{"compound": "diamond cubic Si", "space_group": "Fd-3m", "system": "(111) surface, 12.6 Å film, hydrogen-capped", "method": "HSE06 hybrid DFT", "electron affinity [eV]": 3.53}
{"compound": "zincblende cadmium telluride", "space_group": "F-43m", "system": "(110) facet, slab thickness = 11.7 Å", "lab value": "CdTe (cubic, F-43m): electron affinity = 4.28 eV", "method": "vdW-DF-C09", "electron affinity [eV]": 3.81}
{"compound": "Ga3AlAs3Sb", "space_group": "Cm", "system": "(010) facet, slab thickness = 6.1 Å", "method": "HSE06@PBE", "electron affinity [eV]": 4.64}
{"compound": "Ga2AlSbAs2", "space_group": "Imm2", "system": "(100) surface, 8.3 Å film", "method": "RPBE", "electron affinity [eV]": 3.74}
{"compound": "periclase (magnesium oxide)", "system": "(110) facet, slab thickness = 4.5 Å", "lab value": "MgO (rocksalt, Fm-3m): electron affinity = 0.85 eV (300 K)", "method": "rev-vdW-DF2", "electron affinity [eV]": 3.56}
{"compound": "Ge2NBr", "space_group": "Pmn21", "system": "ultrathin sheet, 2-layer-thick film", "method": "optB88-vdW", "electron affinity [eV]": 4.61}
{"compound": "polar orthorhombic zirconium dioxide", "system": "(100) facet, slab thickness = 7.8 Å", "lab value": "ZrO2 (phase not stated): electron affinity = 2.5 eV", "method": "r2SCAN meta-GGA", "electron affinity [eV]": 3.58}
{"compound": "BiSbTe3", "space_group": "R3m", "system": "ultrathin sheet, 3-layer-thick film", "method": "revPBE+D3(BJ)", "remark": "doubtful", "electron affinity [eV]": 4.21}
{"compound": "ordered Ga0.5Al0.5N", "system": "thin (110)-oriented layer, ~10 Å thick ({100} of the parent cubic lattice)", "method": "DFT-LDA", "electron affinity [eV]": 4.18}
{"compound": "Ge4H", "system": "sheet, with F for the outermost H", "method": "DFT (PBE)", "electron affinity [eV]": 6.77}
{"compound": "Si2N2O", "system": "(110) film, about 9 Å thick, with P for the outermost N", "method": "HSE06@PBE", "electron affinity [eV]": 3.48}
{"compound": "aluminum monoselenide", "space_group": "C2/m", "system": "ultrathin sheet, layer count 1", "method": "DFT-LDA", "electron affinity [eV]": 3.81}
{"compound": "gallium(II) sulfide", "system": "Zn incorporated on the Ga sublattice (ZnGa) in a sheet, 1 of 18 replaced", "method": "PBE0@PBE", "remark": "doubtful", "electron affinity [eV]": 5.37}
{"compound": "NiAs-type MgTe", "space_group": "P63/mmc", "system": "(10-10) surface, 10.9 Å film", "method": "PBE+D4", "electron affinity [eV]": 4.22}
{"compound": "2H-tungsten ditelluride", "system": "ultrathin sheet, layer count 1", "method": "B3LYP", "electron affinity [eV]": 3.23}
{"compound": "YAl4N5", "space_group": "C2/m", "system": "(100) facet, slab thickness = 13.0 Å", "method": "DFT-LDA", "electron affinity [eV]": 5.42}
{"compound": "r-boron nitride", "system": "ultrathin sheet, 3-layer-thick film", "lab value": "BN (cubic, F-43m): electron affinity = -0.3 eV", "method": "rev-vdW-DF2", "remark": "doubtful", "electron affinity [eV]": 1.58}
{"compound": "ordered Ga0.5Al0.5P", "space_group": "P3m1", "system": "(11-20) facet, slab thickness = 5.7 Å", "method": "HSE06@PBE", "electron affinity [eV]": 4.32}
{"compound": "ScInN2", "space_group": "P4/mmm", "system": "(110) surface, 11.4 Å film", "method": "r2SCAN meta-GGA", "electron affinity [eV]": 3.44}
{"compound": "ordered Hf0.5Zr0.5O2", "space_group": "I41/a", "system": "(110) facet, slab thickness = 7.1 Å", "method": "HSE06@PBE", "electron affinity [eV]": 1.43}
{"compound": "LiCuCl2", "space_group": "P3m1", "system": "(11-20) surface, 7.8 Å film", "method": "PBEsol+D3(BJ)", "electron affinity [eV]": 2.55}
{"compound": "β-tin nitride", "space_group": "P63/m", "system": "(0001) facet, slab thickness = 6.9 Å", "method": "HSE06 hybrid DFT", "electron affinity [eV]": 4.94}
{"compound": "Cd2AsI", "space_group": "R3m", "system": "(11-20) facet, slab thickness = 4.5 Å", "method": "DFT (PBEsol)", "electron affinity [eV]": 3.44}
{"compound": "ordered Sn0.5Ge0.5", "space_group": "F-43m", "system": "(110) facet, 8.8 Å layer with hydrogen surface passivation", "method": "DFT (PBE)", "electron affinity [eV]": 4.00}